First-principles data

Calculations on an O vacancy defect near the polar-face SiO$_2$/4H-SiC interface, model no. 3 (0.8 Å into the amorphous SiO2 from interface 1, the Si face, (0001), of 4H-SiC against SiO2, at a site bonded to 2 Si) with HISS (remark: one site in one model; one charge is only metastable; the carrier is trapped on other atoms nearby; the same calculation in HSE06 missed its lab check) yield a thermodynamic charge-state transition energy (0/-1) measured from the valence band top of 4H-SiC of 3.98 eV.